When manganese tetrafluoride (C2/c, #15) is calculated with r2SCAN+U+rVV10 shifted to the HSE06 gap, the direct absorption onset at α = 1 μm⁻¹ is 3.87 eV, the computed optical absorption onset relative to E_g is 0.32 eV, the direct absorption onset at α = 10 μm⁻¹ is 5.35 eV, the optical absorption coefficient for vertical transitions at a wavelength of 589 nm is 0.00 per μm and the limiting efficiency of a 0.5-micrometre-thick solar cell based on the direct absorption spectrum is 0.4 %.
We ran r2SCAN shifted to the HSE06 gap on NaEuW2O8 (I-4, #82) and found that its direct absorption onset at α = 1 μm⁻¹ is 3.17 eV, its computed optical absorption onset relative to E_g is 0.05 eV, its direct absorption onset at α = 10 μm⁻¹ is 3.32 eV, its optical absorption coefficient for vertical transitions at a wavelength of 589 nm is 0.00 per μm and its limiting efficiency of a 0.5-micrometre-thick solar cell based on the direct absorption spectrum is 3.0 %.
When HgVBr2 (P2/c, #13) is calculated with r2SCAN+U+rVV10 shifted to the HSE06 gap, the direct absorption onset at α = 1 μm⁻¹ is 3.11 eV, the computed optical absorption onset relative to E_g is 0.48 eV, the direct absorption onset at α = 10 μm⁻¹ is 3.17 eV, the optical absorption coefficient for vertical transitions at a wavelength of 589 nm is 0.00 per μm and the limiting efficiency of a 0.5-micrometre-thick solar cell based on the direct absorption spectrum is 3.1 %.
When KLuBeS3 (Cmcm, #63) is calculated with r2SCAN shifted to the HSE06 gap, the direct absorption onset at α = 1 μm⁻¹ is 3.73 eV, the computed optical absorption onset relative to E_g is 0.14 eV, the direct absorption onset at α = 10 μm⁻¹ is 4.43 eV, the optical absorption coefficient for vertical transitions at a wavelength of 589 nm is 0.00 per μm and the limiting efficiency of a 0.5-micrometre-thick solar cell based on the direct absorption spectrum is 0.4 %.
We ran r2SCAN+U shifted to the HSE06 gap on Zn2FeTa2O8 (C2/c, #15) and found that its direct absorption onset at α = 1 μm⁻¹ is 3.29 eV, its computed optical absorption onset relative to E_g is 0.15 eV, its direct absorption onset at α = 10 μm⁻¹ is 4.66 eV, its optical absorption coefficient for vertical transitions at a wavelength of 589 nm is 0.00 per μm and its limiting efficiency of a 0.5-micrometre-thick solar cell based on the direct absorption spectrum is 1.8 %.
When C16H19NO2 (P21, #4) is calculated with r2SCAN+rVV10 shifted to the HSE06 gap, the direct absorption onset at α = 1 μm⁻¹ is 4.96 eV, the computed optical absorption onset relative to E_g is 0.04 eV, the direct absorption onset at α = 10 μm⁻¹ is 5.86 eV, the optical absorption coefficient for vertical transitions at a wavelength of 589 nm is 0.00 per μm and the limiting efficiency of a 0.5-micrometre-thick solar cell based on the direct absorption spectrum is 0.0 %.
When CoMoTeO6 (P21212, #18) is calculated with r2SCAN+U+rVV10 shifted to the HSE06 gap, the direct absorption onset at α = 1 μm⁻¹ is 3.73 eV, the computed optical absorption onset relative to E_g is 0.25 eV, the direct absorption onset at α = 10 μm⁻¹ is 4.00 eV, the optical absorption coefficient for vertical transitions at a wavelength of 589 nm is 0.00 per μm and the limiting efficiency of a 0.5-micrometre-thick solar cell based on the direct absorption spectrum is 0.4 %.
When Ba4Nb2O9 (P-3m1) is calculated with r2SCAN shifted to the HSE06 gap, the direct absorption onset at α = 1 μm⁻¹ is 4.81 eV, the computed optical absorption onset relative to E_g is 0.32 eV, the direct absorption onset at α = 10 μm⁻¹ is 4.97 eV, the optical absorption coefficient for vertical transitions at a wavelength of 589 nm is 0.00 per μm and the limiting efficiency of a 0.5-micrometre-thick solar cell based on the direct absorption spectrum is 0.0 %.